Compound, Space group, Case, Functional, Remark, Result
Ir7Ca3B2, R-3m, -, r²SCAN, -, field gradient Vzz (B) -0.60 ×10²¹ V/m²
Co2MgGe, Fm-3m, -, r2SCAN+SOC, -, magnetic anisotropy constant 0.34 MJ/m³; magnetic anisotropy energy 0.052 meV per magnetic atom
HfNb3Co8, P3m1, -, r2SCAN+SOC, -, "orbital moments (spins along a, Hf) -0.026 μB"
Ta2Ca2O7, C2/m, "point defect W_{Ta}, at the chemical potential limit most favorable to the defect", r2SCAN with HSE06 band edges, further charges may be stable, formation energy with Fermi level in mid gap -0.37 eV
P-43m Cu3NbS4(100) on Pm-3m SrTiO3(100), -, -, r2SCAN+rVV10, -, work of separation 0.72 J/m²; interface dipole 1.95 eV
SnPaTl2Se4, P2/m, -, r2SCAN+rVV10, -, calculated least direct gap 0.59 eV
WGdO4Br, P-1, T = 300 K, r²SCAN, -, median free path (heat carriers) 5.4 nm; median lifetime (heat carriers) 3.6 ps
FePt2Cu3, Fddd, -, r2SCAN+SOC, -, magnetic anisotropy constant 0.82 MJ/m³; magnetic anisotropy energy 0.40 meV per magnetic atom; magnetic anisotropy field 3.9 T; magnetic hardness parameter 1.94; bound on the energy product 55 kJ/m³
InS, P-6m2, n-type conduction, HSE06+SOC, -, highest power factor over relaxation time (600 K) 9.2 ×10¹⁰ W/(m K² s); highest power factor over relaxation time (900 K) 26 ×10¹⁰ W/(m K² s)
Sr3PbTe4, Pmmm, -, r2SCAN shifted to the HSE06 gap+SOC, -, direct absorption at 589 nm 20 per μm
CuRb2Br3Cl, Immm, -, r²SCAN, -, Curie Weiss temperature 207 K
Rb2LiHgBr5, Cmc21, -, r2SCAN+rVV10, -, field gradient's asymmetry (Li) 0.88; field gradient Vzz (Hg) -19.5 ×10²¹ V/m²; field gradient's asymmetry (Hg) 0.48